DFT results

surface reaction N2O_ads → N2_ads + O_ads on Mo(110) with 1.7 × 10¹⁴ cm⁻² of preadsorbed C6H6, supercell area of 1.75 nm² | rev-vdW-DF2 (remark: this method missed its lab check on clean surfaces' barriers; an adsorbed state may be short-lived; it may split as it lands) | transition-state energy relative to the adsorbed reactant 0.03 eV
interstitial H in amorphous In-Zn oxide (In:Zn = 1:5) | r²SCAN + transition-state theory (remark: a learned potential made the glass; the activation energy is too high, to judge by measurements) | σ(E_a) of the defect diffusivity across samples, q = +1, T = 100–400 °C 0.13 eV
Ir(CO)(ads) → Ir(ads) + CO(ads) on Ir(100) | harmonic transition-state theory on rev-vdW-DF2 (remark: this method missed its lab check on barriers) | 200 °C forward rate constant, log10(k/s⁻¹) 7.5 | 300 °C forward rate constant, log10(k/s⁻¹) 8.4 | 400 °C forward rate constant, log10(k/s⁻¹) 9.0 | common logarithm of the rate constant of the back reaction in s⁻¹ per site, at 300 °C and unit coverages 7.9
clean (001) face of TiSi2 in the C54 structure, N atom (bonded to 2 C and Ti, and to Ti of the surface; one of 2 alike) of intact adsorbed Ti(NMe2)4, surface coverage 0.64 nm⁻² | PBEsol ΔSCF on r²SCAN+rVV10 geometries (remark: not checked against measurements; the thin slab distorts; the surface is metastable, as it has a lower form; partly dissociated, with a bond stretched by over 18%) | N 1s binding energy shift with respect to N bound to 2 C and one Ti in gas-phase TDMAT (work function of the adsorbate-free surface added) -0.91 eV